Zr in hcp Ru at the symmetric tilt grain boundary with boundary plane (10-11) and rotation axis [1-210], site of lowest segregation energy, one solute atom per 0.66 nm² / r²SCAN / distance from the Zr solute to the nearest Ru atom: 2.67 angstrom / net atomic charge of the Zr solute (Bader): 1.60 e / Voronoi polyhedral volume of the Zr solute atom: 15.1 Å3